[rev-vdW-DF2//r2SCAN+rVV10] LiF(100) surface, ligand transfer F* + GaCl3 → Cl* + GaFCl2, which hands Cl to a top Li atom (originally bonded to 5 F), in-plane supercell area: 1.18 nm2 (remark: not checked against measurements): pre-reaction adsorption energy, negative for a bound state = -1.04 eV, energy of reaction from isolated reactants to desorbed products, with the surface in its most stable structure found = 0.71 eV
[RPBE//r2SCAN+rVV10] clean InP(110), reaction H2O(g) → OH* + H* (dissociative adsorption; OH goes to the In atom and H to the P atom) at two top atoms that face each other across a trough (bare In and bare P), 1.47 nm² cell (remark: not checked against measurements): adsorption energy prior to reaction (negative values indicate binding) = -0.48 eV, E_rxn of the product vs. separated reactants = 0.17 eV
[rev-vdW-DF2//r2SCAN+rVV10] (000-1)-oriented 4H-SiC in which every outermost carbon atom carries one hydrogen atom, etch step (*Si)3CH + NF2(g) → (*Si)3C• + NHF2(g) (NF2• taking H), lateral cell size: 0.98 nm² (remark: not checked against measurements; on the hexagonally stacked one of this polytype's two terraces): pre-reaction adsorption energy (negative = favorable) = -0.17 eV, reaction energy ΔE_r (free reactants → free products) = 1.08 eV
[rev-vdW-DF2//r2SCAN+rVV10] InN(0001) surface with spectator H adatoms away from the reaction site, reaction GaCl3(g) + NH2* → NH(GaCl2)* + HCl(g) (exchange with a surface group; the two bonds swap partners) at a surface In atom, θ_H = 0.75 ML, neighbouring In site occupied by H, cell area 1.30 nm² (remark: not checked against measurements; the surface rearranged as it relaxed): adsorption energy prior to reaction, negative for binding = -2.03 eV
[ωB97M-V//r2SCAN+rVV10] β-ZrF4 (100) surface, ligand transfer F* + SiBr4 → Br* + SiFBr3, which hands Br to a top Zr atom (originally bonded to 6 F), in-plane supercell area: 1.54 nm2 (remark: not checked against measurements): pre-reaction adsorption energy, negative for a bound state = -0.59 eV, final-state energy before desorption, relative to the separated reactants = -0.72 eV, energy of reaction from isolated reactants to desorbed products, with the surface in its most stable structure found = -0.26 eV
[HSE06-D3(BJ)//r2SCAN+rVV10 with a ωB97M-V cluster correction] β-Si3N4(0001) with 6.0 NH2 and 6.0 NH per nm², etch step (*N)2SnF2 + HCl(g) → (*N)SnClF2 + *NH (HCl breaking the Sn-N back bond; once the site has reacted with 1 HF; Sn in place of the reacting Si atom; the site also has a dative bond to *NH2), 1.50 nm² cell (remark: not checked against measurements; a proton is already shared or passed in the adsorbed state): pre-reaction adsorption energy (negative = favorable) = -1.08 eV
[ωB97M-V//r2SCAN+rVV10] non-crystalline Ta2O5 with 4.7 surface OH per nm², reaction O-AlMe(OiPr)* + H2O → O-Al(OH)(OiPr)* + CH4 (co-reactant's ligand exchange; following O-H* + AlMe2(OiPr) → O-AlMe(OiPr)* + CH4; the grafted Al is bonded to one O and one OH of the surface), 1.27 nm² simulation cell (remark: not checked against measurements; one patch of a glass that a learned potential made): adsorption energy prior to reaction, negative for binding = -0.63 eV, net reaction energy including product desorption, from separated reactants to separated products = -1.29 eV, overall reaction energy at the best site found, separated reactants to separated products = -1.39 eV, product-complex energy relative to the separated reactants (products adsorbed, not yet desorbed) = -1.55 eV, desorption energy of the gaseous product = 0.26 eV
[HSE06-D3(BJ)//r2SCAN+rVV10] clean (001) surface of InAs in the β2(2×4) structure, reaction GaCl3(g) → GaCl2* + Cl* (dissociative adsorption) at the two atoms of one dimer (bare As and bare As), top-layer dimer, 2.96 nm² cell (remark: not checked against measurements): adsorption energy prior to reaction, negative for binding = -1.93 eV, reaction energy with the separated reactants as the zero of energy, to the product = 0.13 eV, energy of reaction from isolated reactants to product, at the best site identified = -0.92 eV
[ωB97M-V//r2SCAN+rVV10] 2×1-reconstructed Ge(100) with SH and H sharing each dimer and no alternation of the SH side along the row, reaction S-H* + InMe3 → S-InMe2* + CH4 (first ligand exchange), 1.28 nm² simulation cell (remark: not checked against measurements): adsorption energy prior to reaction, negative for binding = -0.77 eV, net reaction energy including product desorption, from separated reactants to separated products = -2.06 eV, product-complex energy relative to the separated reactants (products adsorbed, not yet desorbed) = -2.24 eV, desorption energy of the gaseous product = 0.19 eV
[r2SCAN+rVV10] wurtzite ZnO(10-10), hydroxylated with 3.0 nm⁻² terminal OH, 3.0 nm⁻² bridging OH and 3.0 nm⁻² H2O, reaction O-H* + InMe3 → O-InMe2* + CH4 (first ligand exchange), 1.34 nm² simulation cell (remark: not checked against measurements; other bonds change too): adsorption energy prior to reaction, negative for binding = -1.07 eV
[rev-vdW-DF2//r2SCAN+rVV10] GaN(10-10) surface passivated with one fluorine atom on every top-layer gallium and one hydrogen atom on every top-layer nitrogen, etch step *NH + HI(g) → I (on 1 Ga) + *NH-H (HI splitting its H-I bond), lateral cell size: 0.99 nm² (remark: not checked against measurements): pre-reaction adsorption energy (negative = favorable) = -0.42 eV, product energy minus the sum of the isolated reactant energies = 0.95 eV
[RPBE//r2SCAN+rVV10] bare MgO(100), ligand transfer O* + WOF4 → O-WOF3* + F*, which hands F to a top Mg atom (originally bonded to 5 O), 1.41 nm² cell (remark: not checked against measurements): pre-reaction adsorption energy, negative for a bound state = -1.28 eV, reaction energy with the separated reactants as the zero of energy = 0.53 eV
[rev-vdW-DF2//r2SCAN+rVV10] α-cristobalite SiO2(101) with 4.9 single silanols per nm², reaction O-Zr(NEtMe)3* + N2H4 → O-Zr(NEtMe)2(NHNH2)* + HNEtMe (co-reactant's ligand exchange; following O-H* + Zr(NEtMe)4 → O-Zr(NEtMe)3* + HNEtMe; the grafted Zr is bonded to one O and one OH of the surface), 1.63 nm² cell (remark: not checked against measurements): adsorption energy prior to reaction (negative values indicate binding) = -0.92 eV, reaction energy ΔE at the best site sampled, with reactants and products at infinite separation = -0.30 eV
[rev-vdW-DF2//r2SCAN+rVV10] clean GaAs (110), reaction Ga(CH3)3(g) → Ga(CH3)2* + CH3* (dissociative adsorption; Ga(CH3)2 goes to the Bi atom and CH3 to the Ga atom) at two bonded surface atoms (bare Ga and bare Bi), 1.35 nm² simulation cell (remark: not checked against measurements): adsorption energy prior to reaction, negative for binding = -0.37 eV, reaction energy with the separated reactants as the zero of energy, to the product = -0.88 eV
[HSE06-D3(BJ)//r2SCAN+rVV10] fluorinated (111)-oriented slab of bixbyite Y2O3 with 3.1 × 10¹⁴ fluorine atoms per cm², ligand transfer F* + SiCl2(CH3)2 → Cl* + SiFCl(CH3)2, which hands Cl to a top Y atom (originally bonded to 3 O and 3 F), in-plane supercell area: 1.94 nm2 (remark: not checked against measurements; the reagent may bind far more strongly at the surface's O): pre-reaction adsorption energy, negative for a bound state = -0.96 eV
[ωB97M-V//r2SCAN+rVV10] (01-12) surface of α-AlF3 at its hexacoordinate site, ligand transfer F* + TiCl4 → Cl* + TiFCl3, which hands Cl to a top Al atom (originally bonded to 6 F; already with 2 Cl in place of as many F), in-plane supercell area: 1.92 nm2 (remark: not checked against measurements): pre-reaction adsorption energy, negative for a bound state = -1.55 eV
[rev-vdW-DF2//r2SCAN+rVV10] Re(0001) clean surface, reaction SiH2Cl2 → SiH2Cl* + Cl* (dissociative adsorption), 1.05 nm² simulation cell (remark: not checked against measurements): adsorption energy prior to reaction, negative for binding = -2.54 eV, reaction energy with the separated reactants as the zero of energy, to the product = -3.05 eV
[HSE06-D3(BJ)//r2SCAN+rVV10] amorphous Si2N2O surface with 1.7 NH2/nm², 3.4 OH/nm² and 3.4 NH/nm², etch step (*N)(*O)2Si(NH2) + H2O(g) → (*N)(*O)Si(NH2)(OH) + *OH (H2O breaking the Si-O back bond), cleavage of the 1.63 Å bond of the Si initially coordinated by O at 1.63 and 1.64 Å and N at 1.71 and 1.72 Å, cell area 1.18 nm² (remark: not checked against measurements; one patch of a glass that a learned potential made; one site of one small amorphous model; the surface is metastable, as it has a lower form): pre-reaction adsorption energy (negative = favorable) = -0.87 eV, ΔE_r for the best of the sites examined (separated reactants to product) = -0.25 eV
[HSE06-D3(BJ)//r2SCAN+rVV10] LaF3(0001) surface, ligand transfer F* + Ga(CH3)3 → CH3* + GaF(CH3)2, which hands CH3 to a top La atom (originally bonded to 9 F), in-plane supercell area: 1.33 nm2 (remark: not checked against measurements): pre-reaction adsorption energy, negative for a bound state = -1.10 eV, final-state energy before desorption, relative to the separated reactants = 0.56 eV
[rev-vdW-DF2//r2SCAN+rVV10] Si(111):H with one H per top Si, etch step (*Si)3SiI + I(g) → (*Si)2SiI2 + *Si• (I• breaking the Si-Si back bond), in-plane supercell area: 1.15 nm2 (remark: not checked against measurements; without the halogen atom's spin-orbit coupling): pre-reaction adsorption energy, negative for a bound state = -0.55 eV
[RPBE//r2SCAN+rVV10] clean GaAs (111)B substrate with the (2×2) surface structure, reaction PH2C(CH3)3(g) → PHC(CH3)3* + H* (dissociative adsorption) at two atoms of one trimer (bare As and bare As), 1.66 nm² simulation cell (remark: not checked against measurements): adsorption energy prior to reaction, negative for binding = 0.28 eV, reaction energy with the separated reactants as the zero of energy, to the product = 0.99 eV
[HSE06-D3(BJ)//r2SCAN+rVV10] amorphous AlOF, ligand transfer F* + HBr → Br* + HF, which hands Br to a top Al atom (originally bonded to 4 F and 2 O), 1.39 nm² cell (remark: not checked against measurements; one site of one small amorphous model; the starting site has a lower form): pre-reaction adsorption energy, negative for a bound state = -0.61 eV, reaction energy ΔE = E(separated products) − E(separated reactants) = 0.17 eV, final-state energy before desorption, relative to the separated reactants = 0.12 eV, product desorption energy = 0.05 eV
[rev-vdW-DF2//r2SCAN+rVV10] amorphous InGaZnO4 with 6.9 OH per nm², reaction O-H* + Zr(NEtMe)4 → O-Zr(NEtMe)3* + HNEtMe (first ligand exchange), 1.16 nm² cell (remark: not checked against measurements; crowded by its periodic images; one patch of a glass that a learned potential made): adsorption energy prior to reaction (negative values indicate binding) = -2.11 eV
[HSE06-D3(BJ)//r2SCAN+rVV10] hydroxylated rutile SnO2(110), with 4.7 terminal OH and 4.7 bridging OH per nm², reaction O-H* + InMe2(dmp) → O-InMe(dmp)* + CH4 (first ligand exchange; dmp = 3-dimethylaminopropyl), 1.29 nm² cell (remark: not checked against measurements; sensitive to the slab's thickness): adsorption energy prior to reaction, negative for binding = -0.76 eV